Calculated properties

crystal; system; theory; remark; isotropic ¹⁷⁷Hf hyperfine coupling a [MHz]; axial ¹⁷⁷Hf hyperfine coupling b (A∥ = a + 2b) [MHz]
m-hafnia; niobium–yttrium complex (NbHf–YHf), charge -1, spin 1/2, about C1 symmetry, nucleus: Hf with 7 O at 2.06 to 2.25 Å, 3.44 Å from the atom with the most spin; DD-PBE0 on HSE06 geometries; "hardly checked against measurements for such a metal; the isotropic part lacks core polarization"; 8.02; -0.17